Computed values

HgSiPH (P3m1)
functional: r²SCAN+rVV10 shifted to the HSE06 gap
calculated blueshift of the absorption onset from the bandgap: 0.68 eV
E_onset (direct absorption, α = 10/μm): 2.08 eV
direct absorption coefficient at 589 nm: 15 per μm
theoretical maximum power conversion efficiency of a 0.5 μm thick solar cell from direct absorption: 13.3 %

Fe5(TeO3)6Cl2 (P1)
functional: r²SCAN+U+rVV10 shifted to the HSE06 gap
calculated blueshift of the absorption onset from the bandgap: 0.08 eV
E_onset (direct absorption, α = 10/μm): 3.22 eV
direct absorption coefficient at 589 nm: 0.35 per μm
theoretical maximum power conversion efficiency of a 0.5 μm thick solar cell from direct absorption: 19.4 %

CaYCuSe3 (P21/m)
functional: r²SCAN shifted to the HSE06 gap
calculated blueshift of the absorption onset from the bandgap: 0.84 eV
E_onset (direct absorption, α = 10/μm): 3.27 eV
direct absorption coefficient at 589 nm: 0.36 per μm
theoretical maximum power conversion efficiency of a 0.5 μm thick solar cell from direct absorption: 10.7 %

CsKCa2As2 (P4mm)
functional: r²SCAN+rVV10 shifted to the HSE06 gap
calculated blueshift of the absorption onset from the bandgap: 0.50 eV
E_onset (direct absorption, α = 10/μm): 2.79 eV
direct absorption coefficient at 589 nm: 0.00 per μm
theoretical maximum power conversion efficiency of a 0.5 μm thick solar cell from direct absorption: 11.1 %

Ba5NbN5 (Pbcm)
functional: r²SCAN shifted to the HSE06 gap
calculated blueshift of the absorption onset from the bandgap: 0.52 eV
E_onset (direct absorption, α = 10/μm): 2.87 eV
direct absorption coefficient at 589 nm: 0.014 per μm
theoretical maximum power conversion efficiency of a 0.5 μm thick solar cell from direct absorption: 11.2 %

La2Ag2O2TeSe (P4mm)
functional: r²SCAN shifted to the HSE06 gap
calculated blueshift of the absorption onset from the bandgap: 0.09 eV
E_onset (direct absorption, α = 10/μm): 2.94 eV
direct absorption coefficient at 589 nm: 0.83 per μm
theoretical maximum power conversion efficiency of a 0.5 μm thick solar cell from direct absorption: 18.4 %

Sr2SnIrO6 (P21/c)
functional: r²SCAN shifted to the HSE06 gap
calculated blueshift of the absorption onset from the bandgap: 0.09 eV
E_onset (direct absorption, α = 10/μm): 1.67 eV
theoretical maximum power conversion efficiency of a 0.5 μm thick solar cell from direct absorption: 24.2 %

Sc4TiO4Se4 (C2/m)
functional: r²SCAN shifted to the HSE06 gap
calculated blueshift of the absorption onset from the bandgap: 0.15 eV
E_onset (direct absorption, α = 10/μm): 0.87 eV
direct absorption coefficient at 589 nm: 3.4 per μm
theoretical maximum power conversion efficiency of a 0.5 μm thick solar cell from direct absorption: 18.1 %